- edgarite (FeNb3S6): v2-sregTM (remark: doubtful: the result may owe much to the strain of another method's geometry) density of states N(E) averaged over approximately EF ± 0.4 eV 0.269 states/eV per atom, spin polarisation in the vicinity of the Fermi level 42.91 %, largest atomic spin magnetic moment 1.100 μ_B; vs measured: ordered moment 3.8 μB (for Fe, 4.2 K)
- hexagonal GaMnLa3S7 (space group P63), P substituting for S (site 1 of 3), sublattice concentration 1/14: PBEsol+DMFT (remark: not the ground state) largest screened d-shell local moment in the paramagnetic phase 4.513 μ_B, largest instantaneous d-shell moment m_inst 4.572 μ_B
- rhombohedral zirconium(IV) sulfide (space group R-3m), 2D slab, N = 2 layers: HSE06+D3 calculated minimum vertical band gap 2.595 eV, hole effective mass (harmonic mean over directions) 0.274 mₑ
- orthorhombic Zr2CSi (space group Pmn21): DFT-PBEsol density of states N(E) averaged over approximately EF ± 0.2 eV 0.338 states/eV per atom
- trigonal TiTa2C3 (space group P-3m1), neutral Ti-on-Ta antisite (site 1 of 2), relative to the pure elements, supercell of 48 atoms: hybrid DFT (HSE06) (remark: doubtful: it includes the strain energy of another functional's geometry) defect formation enthalpy ΔHf -0.9 eV
- PtCu5Ni (space group P1): DFT (r2SCAN) density of states N(E) averaged over approximately EF ± 0.4 eV 0.504 states/eV per atom, mixing energy relative to PtNi6 and PtCu6 in the R-3 structure 16.56 meV/atom
- monoclinic SnMgAt4 (space group C2/m), 2D slab, N = 2 layers: HSE06+D3 calculated minimum vertical band gap 2.516 eV
- trigonal Zn3Se2Te (space group P3m1), neutral Te-on-Se antisite (site 1 of 2), relative to the pure elements, supercell of 24 atoms: MACE-MPA-0 (machine-learned potential) defect formation enthalpy ΔHf 0.5 eV
- hexagonal Nb4HfC3 (space group P63/mmc), Zr substituting for Hf, doped with 25% zirconium: DFT-PBEsol density of states N(E) averaged over approximately EF ± 0.4 eV 0.567 states/eV per atom
- orthorhombic CrZrVHfN4 (space group Pmm2): r2SCAN+SOC net spin moment 0.6 μB/atom
- Al7P2As5 (space group Imm2), neutral P vacancy, 28-atom cell, from the pure elements: DFT-PBEsol defect formation enthalpy ΔHf 3.9 eV
- tetragonal MoSc2O6(001) (space group P42/mnm), film 13.9 angstroms in thickness: DFT-PBEsol surface energy σ 1.3 J/m²
- trigonal AuMgP(11-20) (space group P3m1), film 4.1 angstroms in thickness: HISS+SOC (remark: doubtful: this k-mesh is coarse for a metal) E_vac − E_VBM 5.7 eV
- orthorhombic TiHfSi(010) (space group Pnma), film 5.5 angstroms in thickness: DFT-PBEsol density of states N(E) averaged over approximately EF ± 0.2 eV 1.040 states/eV per atom
- monoclinic AlCuSSe(010) (space group Cc), film 15.3 angstroms in thickness: DFT (r2SCAN) CBM depth below vacuum 3.7 eV
- triclinic Ga2TeSe (space group P-1): rVV10 a-axis length 4.014 Å, lattice constant b 6.924 Å, unit-cell edge length c 17.01 Å
- trigonal BiRh2Ba3O9 (space group P-3m1): mTASK largest atomic spin magnetic moment 0.966 μ_B
- hexagonal Al3MnY3Ge2(10-10) (space group P-62m), film 11.9 angstroms in thickness: DFT (r2SCAN) (remark: not the ground state) net spin moment 0.3 μB/atom
- tetragonal Ru2CaAs2(100) (space group I4/mmm), film 6.2 angstroms in thickness: DFT (r2SCAN) avg. NN distance rNN 2.533 Å, film thickness t from the outermost nuclear positions 4.352 Å, min. internuclear distance 2.333 Å
- CuZr6As2, (10-10)-oriented film, film thickness ~13 Å, plane indexed on the ordered lattice, Nb replacing the outermost Zr atoms: DFT (r2SCAN) density of states N(E) averaged over approximately EF ± 0.2 eV 0.717 states/eV per atom, spin polarisation in the vicinity of the Fermi level 1.18 %, largest atomic spin magnetic moment 1.045 μ_B
- tetragonal Ga2Ir3Fe (space group P4/mmm): PET-OMat-S (machine-learned potential) second-order elastic constant C44 90.73 GPa, Poisson's ratio (Hill) 0.351, aggregate compressional wave velocity VP 4.625 km s⁻¹, isotropic aggregate VS 2.218 km s⁻¹, Debye temperature from elastic wave velocities 307.4 K
- tetragonal TaZr4N4 (space group I4/m), neutral Zr vacancy, 36-atom simulation cell: DFT-PBEsol density of states N(E) averaged over approximately EF ± 0.4 eV 0.380 states/eV per atom
- monoclinic Ga3AlIr2Zr2 (space group Cm): SevenNet-l3i5 (machine-learned potential) K0 143 GPa
- cubic NiAgRb2F6(110) (space group Fm-3m), film 5.9 angstroms in thickness: hybrid DFT (HSE06) calculated energy band gap 2.2 eV